When weberite-type TaGd3O7 (C222_1) is calculated with r²SCAN, the average volume of gadolinium atoms by Bader partitioning is 14.6 Å3, the average volume of tantalum atoms by Bader partitioning is 9.0 Å3 and the average volume of oxygen atoms by Bader partitioning is 14.1 Å3.
When Mg3TiPd12 (P4/mmm) is calculated with r²SCAN, the average volume of magnesium atoms by Bader partitioning is 5.4 Å3, the average volume of titanium atoms by Bader partitioning is 9.5 Å3 and the average volume of palladium atoms by Bader partitioning is 18.0 Å3.
We ran r²SCAN on Al3Mo12Si (Pmmm) and found that its average volume of molybdenum atoms by Bader partitioning is 16.6 Å3, its average volume of aluminum atoms by Bader partitioning is 8.4 Å3 and its average volume of silicon atoms by Bader partitioning is 15.0 Å3.
When cubic N2O4 is calculated with r²SCAN+rVV10, the average volume of nitrogen atoms by Bader partitioning is 6.6 Å3 and the average volume of oxygen atoms by Bader partitioning is 14.7 Å3.
When CsMnO2 (C2/c) is calculated with r²SCAN+U, the average volume of cesium atoms by Bader partitioning is 39.0 Å3, the average volume of manganese atoms by Bader partitioning is 12.4 Å3 and the average volume of oxygen atoms by Bader partitioning is 18.5 Å3.
When TiCsBr4 (C2/c) is calculated with r²SCAN+U+rVV10, the average volume of cesium atoms by Bader partitioning is 39.3 Å3, the average volume of titanium atoms by Bader partitioning is 10.8 Å3 and the average volume of bromine atoms by Bader partitioning is 38.2 Å3.
We ran r²SCAN+rVV10 on GeSiAsP (P3m1) and found that its average volume of germanium atoms by Bader partitioning is 19.1 Å3, its average volume of silicon atoms by Bader partitioning is 12.5 Å3, its average volume of arsenic atoms by Bader partitioning is 27.5 Å3 and its average volume of phosphorus atoms by Bader partitioning is 30.5 Å3.
We ran r²SCAN on VTi (P4/nmm) and found that its average volume of titanium atoms by Bader partitioning is 14.6 Å3 and its average volume of vanadium atoms by Bader partitioning is 17.1 Å3.
We ran r²SCAN+U+rVV10 on CoMn2O6 (C2/m) and found that its average volume of cobalt atoms by Bader partitioning is 6.8 Å3, its average volume of manganese atoms by Bader partitioning is 6.8 Å3 and its average volume of oxygen atoms by Bader partitioning is 12.0 Å3.
When Al2YBa3O8 (P2/c) is calculated with r²SCAN, the average volume of barium atoms by Bader partitioning is 24.1 Å3, the average volume of yttrium atoms by Bader partitioning is 11.9 Å3, the average volume of aluminum atoms by Bader partitioning is 3.5 Å3 and the average volume of oxygen atoms by Bader partitioning is 16.4 Å3.
We ran r²SCAN+U on FeCo3Ac4O12 (P-1) and found that its average volume of cobalt atoms by Bader partitioning is 7.3 Å3, its average volume of iron atoms by Bader partitioning is 7.0 Å3, its average volume of actinium atoms by Bader partitioning is 19.4 Å3 and its average volume of oxygen atoms by Bader partitioning is 11.3 Å3.
We ran r²SCAN on VYO4 (Cmcm) and found that its average volume of yttrium atoms by Bader partitioning is 12.8 Å3, its average volume of vanadium atoms by Bader partitioning is 7.6 Å3 and its average volume of oxygen atoms by Bader partitioning is 17.1 Å3.
When AlTa4Se8 (F-43m) is calculated with r²SCAN, the average volume of aluminum atoms by Bader partitioning is 6.8 Å3, the average volume of tantalum atoms by Bader partitioning is 14.4 Å3 and the average volume of selenium atoms by Bader partitioning is 27.5 Å3.
When PbAg2K2F6 (C2/m) is calculated with r²SCAN, the average volume of potassium atoms by Bader partitioning is 19.8 Å3, the average volume of silver atoms by Bader partitioning is 22.1 Å3, the average volume of lead atoms by Bader partitioning is 21.8 Å3 and the average volume of fluorine atoms by Bader partitioning is 16.2 Å3.
We ran r²SCAN+rVV10 on NH4PbI3 (Pnma) and found that its average volume of nitrogen atoms by Bader partitioning is 16.6 Å3, its average volume of hydrogen atoms by Bader partitioning is 3.5 Å3, its average volume of lead atoms by Bader partitioning is 26.8 Å3 and its average volume of iodine atoms by Bader partitioning is 50.9 Å3.
We ran r²SCAN+U on KMgFe(PO4)2 (P21/c) and found that its average volume of potassium atoms by Bader partitioning is 20.3 Å3, its average volume of magnesium atoms by Bader partitioning is 4.7 Å3, its average volume of iron atoms by Bader partitioning is 8.6 Å3, its average volume of phosphorus atoms by Bader partitioning is 2.8 Å3 and its average volume of oxygen atoms by Bader partitioning is 15.9 Å3.
We ran r²SCAN+rVV10 on SnSbTe4 (C2/m) and found that its average volume of tin atoms by Bader partitioning is 23.0 Å3, its average volume of antimony atoms by Bader partitioning is 25.3 Å3 and its average volume of tellurium atoms by Bader partitioning is 34.7 Å3.
When Th3Pt4 (R-3) is calculated with r²SCAN, the average volume of thorium atoms by Bader partitioning is 20.7 Å3 and the average volume of platinum atoms by Bader partitioning is 24.3 Å3.
We ran r²SCAN on AuTi3C (P2_1/m) and found that its average volume of titanium atoms by Bader partitioning is 11.3 Å3, its average volume of gold atoms by Bader partitioning is 25.0 Å3 and its average volume of carbon atoms by Bader partitioning is 13.3 Å3.
When Ag3K7O8 (P1) is calculated with r²SCAN, the average volume of potassium atoms by Bader partitioning is 20.1 Å3, the average volume of silver atoms by Bader partitioning is 19.8 Å3 and the average volume of oxygen atoms by Bader partitioning is 16.9 Å3.
We ran r²SCAN on Tl2SrNb6Cl18 (R-3) and found that its average volume of thallium atoms by Bader partitioning is 32.1 Å3, its average volume of strontium atoms by Bader partitioning is 19.4 Å3, its average volume of niobium atoms by Bader partitioning is 13.8 Å3 and its average volume of chlorine atoms by Bader partitioning is 27.8 Å3.
We ran r²SCAN on Al4Li9 (C2/m) and found that its average volume of lithium atoms by Bader partitioning is 4.0 Å3 and its average volume of aluminum atoms by Bader partitioning is 45.3 Å3.
We ran r²SCAN+rVV10 on In(NH3)F3 (Aem2) and found that its average volume of indium atoms by Bader partitioning is 11.3 Å3, its average volume of nitrogen atoms by Bader partitioning is 15.5 Å3, its average volume of hydrogen atoms by Bader partitioning is 3.0 Å3 and its average volume of fluorine atoms by Bader partitioning is 16.3 Å3.
We ran r²SCAN on AlZn3V12 (Pmmm) and found that its average volume of vanadium atoms by Bader partitioning is 13.0 Å3, its average volume of zinc atoms by Bader partitioning is 16.5 Å3 and its average volume of aluminum atoms by Bader partitioning is 15.2 Å3.
We ran r²SCAN on Fe6ZrGe6 (Immm) and found that its average volume of zirconium atoms by Bader partitioning is 14.0 Å3, its average volume of iron atoms by Bader partitioning is 11.4 Å3 and its average volume of germanium atoms by Bader partitioning is 16.4 Å3.
We ran r²SCAN on Bi2S3O12 (C2/c) and found that its average volume of bismuth atoms by Bader partitioning is 18.6 Å3, its average volume of sulfur atoms by Bader partitioning is 3.5 Å3 and its average volume of oxygen atoms by Bader partitioning is 17.0 Å3.
We ran r²SCAN on Y4CuZn3 (P4/mmm) and found that its average volume of yttrium atoms by Bader partitioning is 17.4 Å3, its average volume of copper atoms by Bader partitioning is 26.1 Å3 and its average volume of zinc atoms by Bader partitioning is 27.3 Å3.
We ran r²SCAN on Ba3TeO6 (Fm-3m) and found that its average volume of barium atoms by Bader partitioning is 24.2 Å3, its average volume of tellurium atoms by Bader partitioning is 8.3 Å3 and its average volume of oxygen atoms by Bader partitioning is 15.3 Å3.
We ran r²SCAN on AuPtYLa (Amm2) and found that its average volume of lanthanum atoms by Bader partitioning is 21.8 Å3, its average volume of yttrium atoms by Bader partitioning is 16.4 Å3, its average volume of platinum atoms by Bader partitioning is 31.1 Å3 and its average volume of gold atoms by Bader partitioning is 29.6 Å3.
When Al2Ir2CoCrZr2 (P-4m2) is calculated with r²SCAN, the average volume of zirconium atoms by Bader partitioning is 12.5 Å3, the average volume of chromium atoms by Bader partitioning is 13.7 Å3, the average volume of cobalt atoms by Bader partitioning is 14.8 Å3, the average volume of iridium atoms by Bader partitioning is 27.6 Å3 and the average volume of aluminum atoms by Bader partitioning is 7.9 Å3.
When HfZr2N3 (Immm) is calculated with r²SCAN, the average volume of hafnium atoms by Bader partitioning is 11.0 Å3, the average volume of zirconium atoms by Bader partitioning is 11.6 Å3 and the average volume of nitrogen atoms by Bader partitioning is 12.4 Å3.
We ran r²SCAN on Hf2Al6Ge (C2/m) and found that its average volume of hafnium atoms by Bader partitioning is 16.2 Å3, its average volume of aluminum atoms by Bader partitioning is 16.9 Å3 and its average volume of germanium atoms by Bader partitioning is 21.1 Å3.